DFT results

We ran HSE06 hybrid DFT on MgCo2Mn2O8 in Imm2 and found that its computed band-gap energy is 2.99 eV.

When EuGdAlO4 in I4mm is calculated with r2SCAN meta-GGA, the magnetic moment per atom is 0.00 μB/atom.

We ran r2SCAN+rVV10 on BaAu2SnS4 in I222 and found that its mass per unit volume is 6.23 g/cm3, its E_hull (compound itself excluded from the hull) is 24 meV atom⁻¹ and its cohesion energy is 4.07 eV per atom. In the lab, BaAu2SnS4 (orthorhombic, C2221) shows a density of 6.34 g/cm³ (calculated from lattice parameters).

We ran HSE06 hybrid DFT on Li2NiO3 in C2/m and found that its valence-band Nv*K* at the HSE06 level is 3.7, its hole mass mh along the lowest-mass direction with the HSE06 hybrid functional is 2.64 mₑ, its HSE06 hole effective mass along the heaviest direction is 5.73 mₑ, its smallest HSE06 direct gap between the top two valence bands near the band edge is 0.02 eV, its assured HSE06 complexity factor for holes is 2.4 and its assured HSE06 hole DOS effective mass is 4.02 mₑ.

When the (010) surface of Ca3Au in Pnma is calculated with r2SCAN+rVV10, the work function φ is 2.80 eV.

When Sc2ZrOs2Cd in P4/mmm is calculated with the Boltzmann equation for a metal (on r2SCAN's electron-phonon coupling, with PBEsol's spin-orbit correction), the electron mean free path λ at 300 K (r2SCAN, with any SOC correction) is 13.1 nm, the phonon-limited electrical resistivity at 300 K is 17.07 uOhm cm, the ρ(300 K) for 8 nm × 8 nm wire (r2SCAN, SOC-corrected where applicable) is 23.1 uOhm cm, the τ_Drude (300 K, r2SCAN, SOC-corrected where applicable) is 20.5 fs, the resistivity along the most resistive direction divided by that along the least resistive (r²SCAN, any spin-orbit correction included) is 1.51 and the r2SCAN electron-phonon resistivity at 300 K in the lowest-resistivity direction, including any SOC correction is 13.25 uOhm cm.

When a (11-22)-oriented Ta5Si3N surface in P6_3/mcm is calculated with r2SCAN meta-GGA, the work function φ is 4.26 eV.

We ran r2SCAN+rVV10 on Mg4Te3S in P-4m2 and found that its elastic shear modulus is 14 GPa and its Young's modulus (Y) is 38 GPa.

We ran r2SCAN meta-GGA on Sc2V3O8 in C2/m and found that its maximum local magnetic moment is 1.38 Bohr magnetons, its magnetization is 0.00 T and its energetic preference for ferromagnetism over the lowest-lying alternative ordering is -15 meV per magnetic atom.

We ran r2SCAN+U on Sr5Cr5O14 in Cm and found that its heat of formation is -2.69 eV per atom.

We ran HSE06 hybrid DFT on Y4C2F in Imma and found that its MFP below which phonons contribute 50% of κ_lat at 300 K (HSE06, BTE) is 13.3 nm and its fraction of the scattering of heat-carrying phonons arising from four-phonon (4ph) processes in an HSE06 Boltzmann transport calculation at 300 K is 24.6 %.

We ran Boltzmann equation in r2SCAN on Ba2NdAlO5 in P2_1 and found that its proportion of κL due to wave-like phonon tunnelling at 300 K (Boltzmann equation, r2SCAN) is 48.00 %, its lattice thermal conductivity anisotropy ratio κ_max/κ_min at 300 K (BTE, r2SCAN) is 1.15, its lattice contribution to the thermal conductivity along the least conducting axis at 300 K, calculated by solving the BTE with the r²SCAN functional is 0.89 W/(m K), its mean relative spectral width of the phonon modes at 300 K from Boltzmann transport theory at the r²SCAN level is 6.80 % and its average lattice thermal conductivity at 300 K (r2SCAN) is 0.96 W/(m K).